When Cu3AuIn5Sn3 (Cm) is calculated with HSE, the N(E) within ~0.4 eV of E_F is 0.295 states/eV per atom and the mixing enthalpy with respect to I-42m Au4In5Sn3 and I-42m Cu4In5Sn3 is 3.348 meV atom⁻¹.